Crystal & Case & Method & Remark & Shortest Co-Ir distance [Å] & Shortest Co-Co distance [Å] & Bader charge of the Co solute [e] & Expansion normal to the boundary, relative to the clean one [Å] & Magnetic moment of the Co solute [μB] \\
\hline
Co at the Σ9 (114)[1-10] symmetric tilt grain boundary in fcc Ir & substituting for Ir, 3.19 solute atoms per nm² & r²SCAN & a lower structure may exist & 2.50 & 2.72 & 0.51 & -0.08 & 1.81 \\